Simulation summary

## CuGaMg2S4 (space group I-42m, tetragonal)
r2SCAN results
energy of the self-trapped hole level above the valence band maximum: 0.31 eV
hole self-trapping energy: 0.10 eV

## LaMo6Se8 (space group R-3), (10-11) surface, slab: large
r2SCAN results
*OH adsorption energy ΔE from r2SCAN: -1.142 eV

## Ruddlesden–Popper O7Sr3Zr2 (space group Cmc21, orthorhombic)
HSE06 results
cell volume per atom: 14.7 Å3/atom

## Tb2SiO4Se (space group Pbcm)
DD-RSH-CAM results
remark: 4f levels left out
calculated band-gap energy: 4.32 eV

## B4La2O9(10-1) surface (space group P-1, triclinic)
HSE06, as a correction to r²SCAN results
remark: about 1.4 eV less on a face of like energy
E_vac − EC (HSE06): 1.08 eV
ionisation energy calculated with HSE06: 7.98 eV

## α-CNb2 (space group Pnma, orthorhombic)
r2SCAN results
elongation ratio of the Wulff shape: 1.04
flatness of the minimum-surface-energy crystal shape: 1.03
largest {hkl} Wulff area fraction: 20 %
Wulff-averaged surface energy: 2.88 J/m2
formation energy of a 5 nm nanoparticle: -0.272 eV/atom
Wulff shape sphericity Ψ: 0.95

## Nb6OsPd(201) surface (space group Pm-3, cubic)
r2SCAN results
surface energy per unit area: 2.68 J/m2

## Ni7Sn (space group P-6m2, hexagonal)
r2SCAN results
magnetic moment: 0.46 Bohr magnetons per atom